Computed values

We ran DFT-HSE06 on the Se_Si–H complex near the Si(001)/SiO2 interface (3.7 Å into the Si from interface 1) (remark: one site in one model; shallow levels aren't counted) and found that its equilibrium charge state for any Fermi level position in the Si gap is 1 e.
When Si on Hf's site near the interface of HfO2/SiO2 on Si(001) (1.9 Å into the amorphous HfO2 from interface 3, the second interface of SiO2 with HfO2, at a site bonded to 6 O) is calculated with HISS (remark: one site in one model; shallow levels aren't counted), the equilibrium charge state for any Fermi level position in the Si gap is 0.00 e.
When Si on Hf's site near the interface of HfO2 on Si(001) (3.5 Å into the amorphous HfO2 from interface 1, the upper (001) face of Si against HfO2, at a site bonded to 8 O) is calculated with DFT-r2SCAN (remark: one site in one model; shallow levels aren't counted), the equilibrium charge state for any Fermi level position in the Si gap is 0.00 e.
When an O vacancy with added 2 H near the interface of Si4O5N2 on Si(001) (0.6 Å into the Si from interface 2) is calculated with HISS (remark: one site in one model; shallow levels aren't counted; a nearby site is lower; a lower state of another sort isn't counted), the equilibrium charge state for any Fermi level position in the Si gap is 0.00 e.
We ran HISS on Hf on Si's site near the interface of Hf0.5Zr0.5O2/SiO2 on Si(001) (0.1 Å into the amorphous Hf0.5Zr0.5O2 from interface 2, the first interface of SiO2 with Hf0.5Zr0.5O2, at a site bonded to 4 O) (remark: one site in one model; shallow levels aren't counted) and found that its equilibrium charge state for any Fermi level position in the Si gap is 0.00 e.
We ran DFT-r2SCAN on the P_Si–H complex near the Si(001)/Al2O3 interface (3.2 Å into the Si from interface 1, the upper (001) face of Si against Al2O3) (remark: one site in one model; shallow levels aren't counted; the passivant doesn't stay bonded at the defect) and found that its equilibrium charge state for any Fermi level position in the Si gap is 0.00 e.
When interstitial hydrogen near the Si3N4/Si(111) heterointerface (2.4 Å into the Si from interface 2, bonded to 1 Si at charge +1, bonded to 1 Si at charge -1) is calculated with TASK (remark: one site in one model; shallow levels aren't counted), the equilibrium charge state for any Fermi level position in the Si gap is 1 e.
When As substituting for the Si of a Si dangling bond back-bonded to two N and one O, near the Si2N2O/Si(001) interface (3.4 Å into the amorphous Si2N2O from interface 2) is calculated with DFT-HSE06 (remark: one site in one model; shallow levels aren't counted), the equilibrium charge state for any Fermi level position in the Si gap is 0.00 e.